LiCuMg₂O₄ in C2/c by r2SCAN → valence-band hole effective mass at an angle of 9° to the reciprocal axis a* 1.5 m₀, effective hole mass parallel to b 3.6 m₀, hole effective mass at 9 degrees from the crystallographic c direction 27 m₀
PbBiO₂F in P3m1 by r²SCAN+rVV10 → effective hole mass parallel to the ab plane 1.4 m₀, hole eff. mass (c direction) 1.9 m₀
MgTcF₆ in P-31c by r2SCAN → effective hole mass parallel to the ab plane 38 m₀
K₂NaInBr₄ in P2/m by r²SCAN+rVV10 → effective mass of holes at 3° to the ab-plane normal 1.1 m₀, effective hole mass parallel to b 5.3 m₀, mh* (3° from a) 6.3 m₀